DFT results

| Compound | Symmetry | Case | Method | Result |
|---|---|---|---|---|
| Rb2ScPaSe4 | P2/m | - | r²SCAN+rVV10 | Sc 3d partial density of states at the Fermi level per eV per Sc atom 0.80; Pa 6d partial density of states at the Fermi level per eV per Pa atom 0.40; Pa 5f partial density of states at the Fermi level per eV per Pa atom 1.45; Se 4p partial density of states at the Fermi level per eV per Se atom 0.039 |
| TaNi5Zn2 | I4/mmm, #139 | - | r²SCAN | mean Bader effective charge QB of Ta 1.36 e; mean Bader effective charge QB of Ni -0.35 e; mean Bader effective charge QB of Zn 0.20 e |
| C18H20N4NiO6 | P-1 | - | r²SCAN+rVV10 | Ni local moment 1.66 Bohr magnetons |
| RbLuNiO3 | Cmcm, #63 | - | r²SCAN+U | minimum nickel–oxygen bond distance d_min 1.91 Å; minimum lutetium–oxygen bond distance d_min 2.23 Å; minimum rubidium–oxygen bond distance d_min 2.97 Å |
| ScMg2Au2 | Pmmn | - | r²SCAN | real part of the dielectric constant at a wavelength of 633 nm -6.9; ε″(633 nm) 14 |
| Cs2ZnPH | P2_1/m, #11 | - | r²SCAN+rVV10 shifted to the HSE06 gap | calculated absorption threshold measured from the band-gap energy 0.01 eV; E_onset (direct absorption, α = 10/μm) 2.54 eV; optical absorption coefficient for vertical transitions at a wavelength of 589 nm 0.00 per μm; limiting efficiency of a 0.5-micrometre-thick solar cell based on the direct absorption spectrum 16.3 % |
| ZnAlON | Pca2_1, #29 | - | r²SCAN | N 2p PDOS per atom integrated over occupied states 4.8; VBM-referenced center of mass of the occupied N 2p partial DOS -2.68 eV |
| BaPb3Ti4O12 | Pmm2, #25 | - | r²SCAN | EFG Vzz (Ba) -2.27 ×10²¹ V/m²; electric field gradient asymmetry η at the barium nucleus 0.28; modulus of the barium nuclear quadrupole coupling e²Qq/h 13.0 MHz; frequency of the uppermost Ba NQR line 6.57 MHz |
| tetralithium pyrophosphate | P-1, #2 | - | r²SCAN | stiffness coefficient c11 114 GPa; stiffness coefficient c12 37.4 GPa; stiffness coefficient c13 45.3 GPa; stiffness coefficient c22 99.7 GPa; stiffness coefficient c23 33.7 GPa; stiffness coefficient c33 95.1 GPa |
| SrCo(CO3)2 | P-1, #2 | - | r²SCAN+U | largest sphere-integrated spin magnetisation 2.65 Bohr magnetons |
| ScRu2Sn2 | Pmmn | 99Ru Mössbauer spectrum | r²SCAN | average isomer shift relative to Ru metal -0.46 mm/s |
| BaAu4Zn2 | I4/mmm, #139 | - | r²SCAN | CIE L* 84; a* coordinate in CIELAB color space -3; yellowness (b*) 1; CIELAB chroma 3 |
| Sc4RuGa | P4/mmm, #123 | - | r²SCAN | mean Sc Bader volume 15.6 Å3; mean Ru Bader volume 29.7 Å3; mean Ga Bader volume 28.7 Å3 |
| aluminum selenate | Pbcn, #60 | - | r²SCAN | Al 3p PDOS per atom integrated over occupied states 0.7; VBM-referenced center of mass of the occupied Al 3p partial DOS -5.78 eV; Se 4p PDOS per atom integrated over occupied states 1.4; VBM-referenced center of mass of the occupied Se 4p partial DOS -5.82 eV; O 2p PDOS per atom integrated over occupied states 4.9; VBM-referenced center of mass of the occupied O 2p partial DOS -2.47 eV |
| Yb2O2Se | P-3m1 | - | r²SCAN | shear modulus μ 56.3 GPa; Young's modulus of elasticity 144 GPa; Poisson ratio 0.28; mass density 9.13 g cm⁻³; bulk modulus 106 GPa; universal anisotropy index A^U 0.20 |
| ScZrAs2 | P4/mmm | - | r²SCAN | volume per atom 20.3 A^3/atom |